Simulation summary

amorphous InGaZnO4 (cooled at 270 K/ps), O atom (of a hydroxyl; neighbours Ga at 1.93 Å (which has 4 O), In at 2.35 Å (6 O); H at 0.975 Å; 0.97 Å from the defect) at interstitial H (charge +1; as a hydroxyl; nearest metals Ga at 2.4 Å, In at 2.6 Å, In at 2.8 Å, Zn at 2.9 Å and Ga at 3.1 Å)
functional: r2SCAN
remark: not checked against measurements; a learned potential made the glass; without the cell's charged background, about 0.2 eV higher per unit of positive charge; with the core hole its sign may differ
initial-state chemical shift of the O 1s binding energy from its mean in the defect-free film: 1.32 eV
change in the atom's initial-state O 1s binding energy on introducing the defect: 1.56 eV

the reaction Ti(CH3CH(CH3)O)(NH2)* + H* → Ti(NH2)* + CH3CH(CH3)OH* on N/Ti-terminated TiN(100)
functional: rev-vdW-DF2
remark: this method puts whole depositions too far uphill
reaction energy relative to isolated adsorbed species, without coadsorbate interactions: 2.04 eV

the gas-phase reaction Nb(CH3O)5 → Nb(CH3O)3(HCHO) + CH3OH
functional: rev-vdW-DF2//PBE0-D3(BJ)
remark: not checked against measurements
molar reaction enthalpy at 298 K: 157.1 kJ/mol

elementary step *RuF₅ + *BH₂ → *RuF₄ + *BH₂F on the Ru(0001) surface
functional: harmonic transition-state theory on rev-vdW-DF2
remark: this method missed its lab check on barriers; further bonds break past the saddle
log10 k<sub>fwd</sub> (s⁻¹ per site, unit coverages) at 200 °C: 8.2
log10 k<sub>fwd</sub> (s⁻¹ per site, unit coverages) at 300 °C: 9.0
log10 k<sub>fwd</sub> (s⁻¹ per site, unit coverages) at 400 °C: 9.5

gas-phase reaction MgEtCl → MgCl + Et
functional: a collision-limit estimate on CCSD(T)//PBE0-D3(BJ)
remark: not checked against measurements
log10 of the upper limit to the high-pressure-limit rate constant (s⁻¹) at 200 °C: -8.0
log10 of the upper limit to the high-pressure-limit rate constant (s⁻¹) at 300 °C: -3.4
log10 of the upper limit to the high-pressure-limit rate constant (s⁻¹) at 400 °C: -0.2

the reaction Ta(CH3)2(NH3)Cl2* → Ta(CH3)2(NH2)Cl2* + H* on N-terminated ε-TaN(10-11)
functional: optB88-vdW//rev-vdW-DF2
remark: the same calculation in rev-vdW-DF2 missed its lab check; further bonds break past the saddle
intrinsic activation energy of the surface step, from the adsorbed reactant: 1.00 eV

fcc Ir(110) roughened by a half-monolayer strip of its own atoms between two straight steps, steps about 15.4 Å apart, 84 Å² surface cell
functional: r2SCAN
remark: not checked against measurements
share of surface-reflected electrons that conserve k∥: 0.46
electron band-switching probability on reflection: 0.35

α-cristobalite SiO2(101) with 4.9 single silanols per nm², etch step (*O)2Si(OH)2 + H2O(g) → (*O)Si(OH)3 + *OH (H2O breaking the Si-O back bond; once the site has reacted with 1 H2O), 1.63 nm² cell
functional: r2SCAN+rVV10
computed pre-reaction bandgap of the thin slab with surface states: 6.59 eV
computed transition-state bandgap of the thin slab with surface states: 6.41 eV
computed electronic gap of the thin slab model with surface-bound products, counting surface states: 6.46 eV

pseudomorphic Cu on Ta(110)
functional: PBEsol
remark: the same calculation in r2SCAN+rVV10 missed its lab check on wetting
ΔE<sub>f</sub> (ML 1) per atom vs. unstrained bulk metal, negative for wetting: -0.14 eV
layer-resolved formation energy per atom, ML 2, relative to unstrained bulk metal: 0.20 eV
layer-resolved formation energy per atom, ML 3, relative to unstrained bulk metal: 0.40 eV
first-monolayer wetting energy per unit area relative to the bulk metal (negative = wetting): -0.30 J m-2
monolayer binding energy per adatom, relative to atoms in vacuum, for the first ML (> 0 if bound): 4.22 eV
first-monolayer subsurface energy relative to the surface overlayer, per atom (negative if burial is favoured): 0.93 eV

the aqueous cleavage of the Si-N bond of Si(NHSiH3)2(OH)-NHSiH3 (a cluster model of silicon nitride) by HF with acetic acid, 3 further explicit waters, etchant at 1 mol/L, its parts already together, associative path
functional: ωB97M-V/SMD//B3LYP-D4
remark: this method missed its lab check; ωB97M-V's Si-N barriers are far below those from measured etch rates
ΔG‡ component at 25 °C from the electronic energy in vacuum: -40.1 kJ/mol
solvation contribution to the Gibbs free energy of activation (implicit solvent, 25 °C): 0.6 kJ/mol
zero-point component ΔE<sub>ZPE</sub> of the Gibbs activation energy at 25 °C: 12.9 kJ/mol
thermal enthalpy contribution to the Gibbs free energy of activation at 25 °C: 0.7 kJ/mol
entropic contribution (−TΔS‡) to the Gibbs free energy of activation at 25 °C: 58.2 kJ/mol

gaseous MgMeCl⁺, doublet, cation of: chloro(methyl)magnesium
functional: ωB97X-D3(BJ)
Mg Hirshfeld charge: 0.92 e
total Hirshfeld charge of the methyl group: 0.33 e
Cl Hirshfeld charge: -0.25 e
Hirshfeld spin density on Mg: 0.15
methyl Hirshfeld spin population: 0.81
Hirshfeld spin density on Cl: 0.04

W2 supported on (2×1)-reconstructed Si<sub>0.5</sub>Ge<sub>0.5</sub>(100) with a single H bonded to each atom of every surface dimer, lowest form found, including any reaction with the surface
functional: rev-vdW-DF2
remark: the same calculation in r2SCAN+rVV10 missed its lab check; it reacts with the surface, and a lower structure may well be missing
cluster binding energy per atom vs. separated adatoms on the surface (positive = bound): 1.18 eV
energy per metal atom referenced to the bulk phase of the metal: 2.58 eV
average binding energy per atom of the supported cluster, free-atom reference (positive = bound): 6.15 eV